First-principles data

PBEsol gives GeSi3 (Fmm2) (+1% uniaxial strain along [100]) a transverse speed of sound in a polycrystal of 3.719 km/s and an elastic Debye temperature of 440.5 K. PBEsol predicts that ZnO (zinc(II) oxide) (+1% biaxial strain in the (0001) plane) has a transverse speed of sound in a polycrystal of 2.662 km/s and an elastic Debye temperature of 391.3 K. When unstrained ZnO (wurtzite, P63mc) is measured, the Debye temperature is 416 K (calorimetric, low-temperature limit). When unstrained ZnO (zincite, P63mc) is measured, the transverse speed of sound is 2.95 km/s. PET-OMAD-S (machine-learned potential) predicts that ordered Na₁.₇₅Li₀.₂₅Se (P4̄3m) has a transverse speed of sound in a polycrystal of 2.279 km/s and an elastic Debye temperature of 258.1 K. PET-OMAD-S (machine-learned potential) predicts that ordered BaMg₂Sb₁.₅As₀.₅ (Cm) has a transverse speed of sound in a polycrystal of 2.375 km/s and an elastic Debye temperature of 251.3 K. PBEsol predicts that AlBN₂ (R3m) (+1.6% biaxial strain in the (0001) plane) has a transverse speed of sound in a polycrystal of 6.218 km/s and an elastic Debye temperature of 1012 K. PET-OMAD-S (machine-learned potential) predicts that ordered Na₁.₂₅Li₀.₇₅Te (P4̄3m) has a transverse speed of sound in a polycrystal of 1.726 km/s and an elastic Debye temperature of 188.1 K. PBEsol gives B₃N₂As (I4̄m2) (-0.8% biaxial strain in the (001) plane) a transverse speed of sound in a polycrystal of 6.980 km/s and an elastic Debye temperature of 1143 K. PET-OMAD-S (machine-learned potential) gives ordered Cd₀.₇₅Hg₀.₂₅S (P4̄3m) a transverse speed of sound in a polycrystal of 1.722 km/s and an elastic Debye temperature of 198.1 K. PET-OMAD-S (machine-learned potential) predicts that AlInSb2 (P-4m2) has a transverse speed of sound in a polycrystal of 2.174 km/s and an elastic Debye temperature of 227.8 K. PBEsol gives Na₂LiRh₃O₆ (C2/m) a transverse speed of sound in a polycrystal of 3.258 km/s and an elastic Debye temperature of 496.7 K. PBEsol predicts that Hf₄C₃N (Pm3̄m) has a transverse speed of sound in a polycrystal of 3.956 km/s and an elastic Debye temperature of 567.0 K. PBEsol predicts that ordered HgTe₀.₂₅Se₀.₇₅ (P4̄3m) has a transverse speed of sound in a polycrystal of 1.310 km/s and an elastic Debye temperature of 140.9 K. PBEsol gives YLuPt₂Sb₂ (P4̄m2) a transverse speed of sound in a polycrystal of 2.223 km/s and an elastic Debye temperature of 260.6 K. PET-OMAD-S (machine-learned potential) gives Sr₆SnPbO₂ (Fm3̄m) a transverse speed of sound in a polycrystal of 2.561 km/s and an elastic Debye temperature of 281.7 K. PET-OMAD-S (machine-learned potential) predicts that CoOs₃Al₄ (Im3̄m) has a transverse speed of sound in a polycrystal of 3.087 km/s and an elastic Debye temperature of 435.9 K. PBEsol gives Sc₄BiSb₃ (Pm3̄m) a transverse speed of sound in a polycrystal of 2.378 km/s and an elastic Debye temperature of 270.1 K. PBEsol gives ordered AlSb₀.₅As₀.₅ (P4̄m2) a transverse speed of sound in a polycrystal of 2.878 km/s and an elastic Debye temperature of 321.9 K. PET-OMAD-S (machine-learned potential) gives ordered Mg₀.₂₅Zn₀.₇₅Te (P4̄3m) a transverse speed of sound in a polycrystal of 1.951 km/s and an elastic Debye temperature of 210.6 K. PBEsol predicts that ordered Cs₀.₅K₀.₅Cl (P4/mmm) has a transverse speed of sound in a polycrystal of 1.669 km/s and an elastic Debye temperature of 166.9 K. PBEsol gives chalcopyrite Ga₀.₅Al₀.₅As a transverse speed of sound in a polycrystal of 3.029 km/s and an elastic Debye temperature of 353.2 K. PBEsol gives AlB₂N₂P (I4̄m2) a transverse speed of sound in a polycrystal of 7.218 km/s and an elastic Debye temperature of 1127 K. PBEsol predicts that ordered Ba₀.₇₅Sr₀.₂₅Te (Pm3̄m) has a transverse speed of sound in a polycrystal of 1.893 km/s and an elastic Debye temperature of 182.4 K. PET-OMAD-S (machine-learned potential) predicts that YSc₃Sb₄ (Pm3̄m) has a transverse speed of sound in a polycrystal of 2.477 km/s and an elastic Debye temperature of 278.6 K. PBEsol predicts that ZnSe (zinc(II) selenide) has a transverse speed of sound in a polycrystal of 2.312 km/s and an elastic Debye temperature of 273.4 K. When ZnSe (F-43m) is measured, the transverse speed of sound is 2.46 km/s and the Debye temperature is 273 K (cubic, 300 K).